Calculations on Na2HgBi (Cmcm) with DFT (r2SCAN) yield a formation energy per atom of -0.31 eV per atom.
Calculations on K₂PtC₂ (P-3m1) with DFT (LDA) (remark: doubtful: it includes the strain energy of another functional's geometry) yield a formation energy per atom of -0.02 eV per atom.